- acac loss from adsorbed MoO(acac), giving MoO* + acac*, on Mo(321), acac: acetylacetonate: harmonic transition-state theory on rev-vdW-DF2 (remark: this method missed its lab check on barriers; the barrier may be far too high, as the path may not begin at the reactant's lowest pose; no saddle, as the path falls straight to the products) log10 of the forward rate coefficient in s⁻¹ at 200 °C -1.3, log10 of the forward rate coefficient in s⁻¹ at 300 °C 1.2, log10 of the forward rate coefficient in s⁻¹ at 400 °C 2.9, log10 of the reverse reaction rate per site in s⁻¹ at unit coverages and 300 °C 2.8
- reaction Ru(C6H6)(chd)* → Ru(cyclo[CCHCHCHCHCH])(chd)* + H* on Ru(0001) precovered with 1.3 chd per nm², 1.59 nm² cell, chd: 1,3-cyclohexadiene: harmonic transition-state theory on RPBE//rev-vdW-DF2 (remark: the search may have missed a lower arrangement of the layer; may be too fast, as any rise to the separated fragments isn't counted; the reactant is unbound in this method, so this means little) log10 of the forward rate coefficient in s⁻¹ at 200 °C 10.5, log10 of the forward rate coefficient in s⁻¹ at 300 °C 11.0, log10 of the forward rate coefficient in s⁻¹ at 400 °C 11.4
- *CH2NH2 → *CHNH2 + *H on NbSi2(10-12) (Si-terminated): harmonic transition-state theory on RPBE//rev-vdW-DF2 (remark: the surface itself rearranges) log10 of the forward rate coefficient in s⁻¹ at 200 °C 1.3, log10 of the forward rate coefficient in s⁻¹ at 300 °C 3.3, log10 of the forward rate coefficient in s⁻¹ at 400 °C 4.8, log10 of the reverse reaction rate per site in s⁻¹ at unit coverages and 300 °C 5.7
- the reaction NH* → H* + N* on Si-terminated hexagonal MoSi2(10-11): harmonic transition-state theory on r²SCAN+rVV10//rev-vdW-DF2 (remark: the same calculation in rev-vdW-DF2 missed its lab check on barriers) log10 of the forward rate coefficient in s⁻¹ at 200 °C -1.3, log10 of the forward rate coefficient in s⁻¹ at 300 °C 1.3, log10 of the forward rate coefficient in s⁻¹ at 400 °C 3.1, log10 of the reverse reaction rate per site in s⁻¹ at unit coverages and 300 °C 5.3
- decomposition of surface-bound CH3CH2CH2C to surface-bound CH2CH2CH2C and hydrogen adatom on Ir(211): harmonic transition-state theory on rev-vdW-DF2 (remark: this method missed its lab check on barriers) log10 of the forward rate coefficient in s⁻¹ at 200 °C 10.2, log10 of the forward rate coefficient in s⁻¹ at 300 °C 10.5, log10 of the forward rate coefficient in s⁻¹ at 400 °C 10.8, log10 of the reverse reaction rate per site in s⁻¹ at unit coverages and 300 °C 4.5
- elementary step Ta(NH2)I* → Ta(NH2)* + I* on the N-terminated (10-11) surface of ε-phase TaN: harmonic transition-state theory on optB88-vdW//rev-vdW-DF2 (remark: the same calculation in rev-vdW-DF2 missed its lab check on barriers) log10 of the forward rate coefficient in s⁻¹ at 200 °C 11.3, log10 of the forward rate coefficient in s⁻¹ at 300 °C 11.5, log10 of the forward rate coefficient in s⁻¹ at 400 °C 11.7, log10 of the reverse reaction rate per site in s⁻¹ at unit coverages and 300 °C 11.6
- the reaction Al(CH3)2Cl* → Al(CH3)Cl* + CH3* on Ni(111): harmonic transition-state theory on rev-vdW-DF2 (remark: this method missed its lab check on barriers; a bond is so stretched that an adsorbate may be little more than its pieces; a pose with a barely broken bond is lower; it probably has a faster way to split) log10 of the forward rate coefficient in s⁻¹ at 200 °C 12.5, log10 of the forward rate coefficient in s⁻¹ at 300 °C 12.5, log10 of the forward rate coefficient in s⁻¹ at 400 °C 12.4
- Rh(111) surface reaction CF3COCHCOCF3(ad) → CF3C(O)CC(CF3)O(ad) + H(ad), hfac: hexafluoroacetylacetonate: harmonic transition-state theory on rev-vdW-DF2 (remark: this method missed its lab check on barriers) log10 of the forward rate coefficient in s⁻¹ at 200 °C 6.0, log10 of the forward rate coefficient in s⁻¹ at 300 °C 7.4, log10 of the forward rate coefficient in s⁻¹ at 400 °C 8.3, log10 of the reverse reaction rate per site in s⁻¹ at unit coverages and 300 °C 7.4
- *SiCl2I2 → *SiClI2 + *Cl on Mo3Si(110) (Si-terminated): harmonic transition-state theory on RPBE//rev-vdW-DF2 (remark: the barrier may be too low, as DFT didn't follow the whole path) log10 of the forward rate coefficient in s⁻¹ at 200 °C 7.9, log10 of the forward rate coefficient in s⁻¹ at 300 °C 8.7, log10 of the forward rate coefficient in s⁻¹ at 400 °C 9.2, log10 of the reverse reaction rate per site in s⁻¹ at unit coverages and 300 °C 4.0, log10 of the reactive sticking coefficient at 300 °C -3.9
- the reaction SiCl2F2* → SiClF2* + Cl* on Si/Ti-terminated C54-TiSi2(131) (axes a < b < c): harmonic transition-state theory on optB88-vdW//rev-vdW-DF2 (remark: the same calculation in rev-vdW-DF2 missed its lab check on barriers) log10 of the forward rate coefficient in s⁻¹ at 200 °C 10.9, log10 of the forward rate coefficient in s⁻¹ at 300 °C 11.1, log10 of the forward rate coefficient in s⁻¹ at 400 °C 11.4, log10 of the reverse reaction rate per site in s⁻¹ at unit coverages and 300 °C -8.4, log10 of the reactive sticking coefficient at 300 °C 0.0
- reaction Cu(hfac)2* + O* → Cu(CF3C(O)CC(CF3)O)(hfac)* + OH* on Cu(111), hfac: hexafluoroacetylacetonate: harmonic transition-state theory on r²SCAN+rVV10//rev-vdW-DF2 (remark: the same calculation in rev-vdW-DF2 missed its lab check on barriers) log10 of the forward rate constant in site⁻¹ s⁻¹ at 200 °C and unit coverages 6.7, log10 of the forward rate constant in site⁻¹ s⁻¹ at 300 °C and unit coverages 7.8, log10 of the forward rate constant in site⁻¹ s⁻¹ at 400 °C and unit coverages 8.6, log10 of the reverse reaction rate per site in s⁻¹ at unit coverages and 300 °C 3.9
- elementary step Ta(CH3)3Cl2* + Al(CH3)2Cl* → Ta(CH3)3Cl* + Al(CH3)2Cl2* on Al-terminated Al3Ta(110): harmonic transition-state theory on RPBE//rev-vdW-DF2 (remark: an adsorbed state has a lower form, perhaps behind a barrier; only an estimate, as no saddle converged; further bonds break past the saddle) log10 of the forward rate constant in site⁻¹ s⁻¹ at 200 °C and unit coverages 1.0, log10 of the forward rate constant in site⁻¹ s⁻¹ at 300 °C and unit coverages 3.1, log10 of the forward rate constant in site⁻¹ s⁻¹ at 400 °C and unit coverages 4.6